According to HSE06 with spin–orbit coupling, InAs/In0.25Al0.75Sb on InAs(001) has an electron barrier from the first layer into the second of 1.35 eV, a hole barrier from the first layer into the second of -0.426 eV, a calculated first layer's gap of 0.300 eV and a calculated second layer's gap of 1.23 eV.

According to HSE06 with spin–orbit coupling, the InGaAs (In fraction 0.5)/In₀.₁₂₅Al₀.₁₈₇₅Ga₀.₆₈₇₅As heterojunction, pseudomorphic on In₀.₂₅Ga₀.₇₅As(001) has an electron barrier from the first layer into the second of 0.330 eV, a hole barrier from the first layer into the second of 0.157 eV, a calculated first layer's gap of 0.731 eV and a calculated second layer's gap of 1.22 eV.

According to HSE06 with spin–orbit coupling, Si0.125Ge0.8125Sn0.0625/Si0.84375Ge0.15625 on Si0.5Ge0.5(001) has an electron barrier from the first layer into the second of -0.471 eV, a hole barrier from the first layer into the second of 0.706 eV, a calculated first layer's gap of 0.614 eV and a calculated second layer's gap of 0.849 eV.

At the HSE06 with spin–orbit coupling level, the In₀.₅Al₀.₄₃₇₅Ga₀.₀₆₂₅As/GaAsSb (Sb fraction 0.9375) heterojunction, pseudomorphic on InP(001) shows an electron barrier from the first layer into the second of 0.444 eV, a hole barrier from the first layer into the second of -1.06 eV, a calculated first layer's gap of 1.30 eV and a calculated second layer's gap of 0.688 eV.

At the HSE06 with spin–orbit coupling level, In0.25Ga0.75As0.3125P0.6875/AlP on GaAs(001) shows an electron barrier from the first layer into the second of -0.448 eV, a hole barrier from the first layer into the second of 0.627 eV, a calculated first layer's gap of 1.71 eV and a calculated second layer's gap of 1.89 eV.

According to HSE06 with spin–orbit coupling, the SiGe (Ge fraction 0.875)/SiGe (Ge fraction 0.75) heterojunction, pseudomorphic on Si₀.₆₂₅Ge₀.₃₇₅(001) has an electron barrier from the first layer into the second of -0.0540 eV, a hole barrier from the first layer into the second of 0.127 eV, a calculated first layer's gap of 0.717 eV and a calculated second layer's gap of 0.790 eV.

According to HSE06 with spin–orbit coupling, the In₀.₅Ga₀.₅As₀.₉₃₇₅Sb₀.₀₆₂₅/Al₀.₇₅Ga₀.₂₅As₀.₅Sb₀.₅ heterojunction, pseudomorphic on InP(001) has an electron barrier from the first layer into the second of 0.982 eV, a hole barrier from the first layer into the second of 0.0131 eV, a calculated first layer's gap of 0.562 eV and a calculated second layer's gap of 1.56 eV.

According to HSE06 with spin–orbit coupling, the InGaAs (In fraction 0.8125)/InAsP (P fraction 0.5) heterojunction, pseudomorphic on In₀.₇₅Al₀.₂₅As(001) has an electron barrier from the first layer into the second of 0.198 eV, a hole barrier from the first layer into the second of 0.211 eV, a calculated first layer's gap of 0.406 eV and a calculated second layer's gap of 0.815 eV.

At the HSE06 with spin–orbit coupling level, GaAs0.125Sb0.875/AlAs on In0.423Ga0.577As(110) shows an electron barrier from the first layer into the second of 0.0859 eV, a hole barrier from the first layer into the second of 1.39 eV, a calculated first layer's gap of 0.376 eV and a calculated second layer's gap of 1.85 eV.

According to HSE06 with spin–orbit coupling, the GaAsSb (Sb fraction 0.8125)/AlAs heterojunction, pseudomorphic on AlAs₀.₇₁Sb₀.₂₉(110) has an electron barrier from the first layer into the second of 0.0755 eV, a hole barrier from the first layer into the second of 1.31 eV, a calculated first layer's gap of 0.490 eV and a calculated second layer's gap of 1.87 eV.

According to HSE06 with spin–orbit coupling, the In₀.₈₁₂₅Ga₀.₁₈₇₅As₀.₈₇₅Sb₀.₁₂₅/In₀.₇₅Al₀.₂₅As₀.₈₇₅Sb₀.₁₂₅ heterojunction, pseudomorphic on InAs(001) has an electron barrier from the first layer into the second of 0.284 eV, a hole barrier from the first layer into the second of 0.0910 eV, a calculated first layer's gap of 0.177 eV and a calculated second layer's gap of 0.552 eV.

According to HSE06 with spin–orbit coupling, the SiGe (Ge fraction 0.3125)/Si heterojunction, pseudomorphic on Si(110) has an electron barrier from the first layer into the second of -0.0657 eV, a hole barrier from the first layer into the second of 0.341 eV, a calculated first layer's gap of 0.848 eV and a calculated second layer's gap of 1.12 eV.

At the HSE06 with spin–orbit coupling level, the InAs/InAlAs (In fraction 0.0625) heterojunction, pseudomorphic on InP(001) shows an electron barrier from the first layer into the second of 0.847 eV, a hole barrier from the first layer into the second of 0.494 eV, a calculated first layer's gap of 0.319 eV and a calculated second layer's gap of 1.66 eV.

At the HSE06 with spin–orbit coupling level, In0.125Ga0.875N/Al0.5Ga0.5N on GaN(10−10) shows an electron barrier from the first layer into the second of 0.789 eV, a calculated first layer's gap of 2.77 eV and a calculated second layer's gap of 3.98 eV.

According to HSE06 with spin–orbit coupling, the ZnCdSe (Zn fraction 0.4375)/MgSSe (Se fraction 0.75) heterojunction, pseudomorphic on InP(001) has an electron barrier from the first layer into the second of 1.03 eV, a hole barrier from the first layer into the second of 0.910 eV, a calculated first layer's gap of 1.68 eV and a calculated second layer's gap of 3.62 eV.

At the HSE06 with spin–orbit coupling level, the In₀.₆₂₅Ga₀.₃₇₅As₀.₅₆₂₅P₀.₄₃₇₅/InAlAs (In fraction 0.25) heterojunction, pseudomorphic on InP(001) shows an electron barrier from the first layer into the second of 0.659 eV, a hole barrier from the first layer into the second of 0.179 eV, a calculated first layer's gap of 0.915 eV and a calculated second layer's gap of 1.75 eV.

According to a dielectric-dependent hybrid with spin–orbit coupling, the Sr₀.₅Pb₀.₅Sn₀.₇₅Ti₀.₂₅O₃/K₀.₅Ag₀.₅NbO₃ heterojunction, pseudomorphic on SrSnO₃(001) (remark: this method failed a lab check: barrier for electrons) has an electron barrier from the first layer into the second of -1.57 eV.

According to HSE06 with spin–orbit coupling, GaAs0.8125P0.1875/In0.3125Al0.6875P on GaAs(001) has an electron barrier from the first layer into the second of -0.102 eV, a hole barrier from the first layer into the second of 0.730 eV, a calculated first layer's gap of 1.46 eV and a calculated second layer's gap of 2.09 eV.

According to a dielectric-dependent hybrid with spin–orbit coupling, the PbTiO₃/LaAl₀.₅Sc₀.₅O₃ heterojunction, pseudomorphic on Ca₀.₅Pb₀.₅Zr₀.₅Ge₀.₅O₃(001) (remark: this method failed a lab check: barrier for electrons) has an electron barrier from the first layer into the second of 2.78 eV.

At the HSE06 with spin–orbit coupling level, the ZnCdSe (Zn fraction 0.5)/CdMgS (Cd fraction 0.1875) heterojunction, pseudomorphic on Zn₀.₆₂₅Cd₀.₃₇₅Se(001) shows an electron barrier from the first layer into the second of 0.784 eV, a hole barrier from the first layer into the second of 1.24 eV, a calculated first layer's gap of 1.74 eV and a calculated second layer's gap of 3.76 eV.

At the HSE06 with spin–orbit coupling level, In0.25Ga0.75As0.3125P0.6875/In0.1875Al0.8125P on GaAs(001) shows an electron barrier from the first layer into the second of -0.254 eV, a hole barrier from the first layer into the second of 0.585 eV, a calculated first layer's gap of 1.71 eV and a calculated second layer's gap of 2.04 eV.

According to HSE06 with spin–orbit coupling, the InGaAs (In fraction 0.375)/InGaAs (In fraction 0.5) heterojunction, pseudomorphic on In₀.₅Ga₀.₅As(001) has an electron barrier from the first layer into the second of -0.000128 eV, a hole barrier from the first layer into the second of 0.0452 eV, a calculated first layer's gap of 0.636 eV and a calculated second layer's gap of 0.681 eV.

According to HSE06 with spin–orbit coupling, the In₀.₅Al₀.₁₂₅Ga₀.₃₇₅As/In₀.₄₃₇₅Al₀.₅₆₂₅As₀.₉₃₇₅Sb₀.₀₆₂₅ heterojunction, pseudomorphic on InP(001) has an electron barrier from the first layer into the second of 0.446 eV, a hole barrier from the first layer into the second of 0.103 eV, a calculated first layer's gap of 0.825 eV and a calculated second layer's gap of 1.37 eV.

According to a dielectric-dependent hybrid with spin–orbit coupling, the β-Ga₂O₃/β-AlGaO₃ heterojunction, pseudomorphic on β-Al₀.₅Ga₁.₅O₃(2̄01) has an electron barrier from the first layer into the second of 0.866 eV, a calculated first layer's gap of 5.16 eV and a calculated second layer's gap of 6.23 eV.